Computed values

compound  system  method  remark  result
the reaction CH3OH* → CH2OH* + H* on Ru(10-15)  -  harmonic transition-state theory on optB88-vdW//rev-vdW-DF2  the same calculation in rev-vdW-DF2 missed its lab check on barriers  log10 of the forward rate constant in s⁻¹ (200 °C) 7.8; log10 of the forward rate constant in s⁻¹ (300 °C) 8.5; log10 of the forward rate constant in s⁻¹ (400 °C) 9.0; log10 of the backward rate constant in s⁻¹ (300 °C, per site at unit coverages) 4.9; log10 of the reaction probability per collision from the gas (300 °C) 0.0
dissociation of adsorbed BH2OH into adsorbed BHOH and H on Mo(111)  -  harmonic transition-state theory on r2SCAN+rVV10//rev-vdW-DF2  the same calculation in rev-vdW-DF2 missed its lab check on barriers  log10 of the forward rate constant in s⁻¹ (200 °C) 12.2; log10 of the forward rate constant in s⁻¹ (300 °C) 12.4; log10 of the forward rate constant in s⁻¹ (400 °C) 12.5; log10 of the backward rate constant in s⁻¹ (300 °C, per site at unit coverages) 8.8; log10 of the reaction probability per collision from the gas (300 °C) 0.0
NH3* + Cl* → NH2* + HCl* on Rh(111) (6.0 Cl/nm² precoverage)  1.01 nm² cell  harmonic transition-state theory on optB88-vdW//rev-vdW-DF2  the same calculation in rev-vdW-DF2 missed its lab check on clean surfaces' barriers  log10 of the forward rate constant in s⁻¹ (200 °C, per site at unit coverages) -7.5; log10 of the forward rate constant in s⁻¹ (300 °C, per site at unit coverages) -4.1; log10 of the forward rate constant in s⁻¹ (400 °C, per site at unit coverages) -1.6; log10 of the backward rate constant in s⁻¹ (300 °C, per site at unit coverages) 7.4